orthorhombic CuIn3Ni2 [Cmmm] / DFT (r2SCAN) / mass per unit volume 8.363 g/cc / avg. NN distance r_NN 2.615 Å / lattice parameter a 5.327 Å / lattice parameter b 8.922 Å / lattice parameter c 4.390 Å / Cu-site bond length averaged over the 10 nearest neighbours 2.652 Å
rhombohedral CdMgSSe [R3m], (0001) biaxial strain, ε = -2.25% / PBEsol+D3 / strain energy 7.827 meV atom⁻¹ / direction-averaged in-plane stress σ_ip (positive for tension) -2.198 GPa
YHfInGa [F-43m] / DFT (r2SCAN) / heat of formation -0.31 eV per atom
C54 TiSi2 [Fddd] / TM / density of electronic states g(E) within roughly 0.2 eV on either side of the Fermi level 0.361 states/eV per atom
Mg5Y [Cmmm] / DFT (r2SCAN) / density of electronic states g(E) within roughly 0.2 eV on either side of the Fermi level 0.547 states/eV per atom
In3AsS3 [Cm], +3% uniaxial strain along [001] / r2SCAN+D4 / volume per atom 28.1 Å3/atom
Mg4SSeTe2 [P3m1] / DFT (PBEsol) / heat of formation -1.03 eV per atom
monoclinic NbTaW2 [C2/m] / hybrid DFT (HSE06) (remark: without LO-TO splitting) / top zone-centre optical mode 245 1/cm
rhombohedral Ge2N8SiSn3 [R3m], at 1.5 GPa / optPBE-vdW / volume per atom 11.6 Å3/atom
trigonal AlN2Sc [P3m1], (0001) biaxial strain, ε = -2.4% / DFT (r2SCAN) / lowest optical phonon frequency at Γ (imaginary shown as negative) 88.86 1/cm / average lattice thermal conductivity at 300 K 69.12 W/m-K / κ_L (⊥ c, 300 K) 86.64 W/m-K / lattice thermal conductivity in the c direction at 300 K 34.07 W/m-K / isotopically pure lattice thermal conductivity κ_pure at 300 K, averaged over x, y and z 69.16 W/m-K
monoclinic Cd2S3SeSn2 [Cm], with the lattice vectors of Sn2Pb2S3Se / vdW-DF3-opt1 / theoretical smallest direct gap 0.829 eV
Nb4InC2P [P-6m2] / DFT (PBEsol) / electron-phonon resistivity at 300 K 25.4 uOhm cm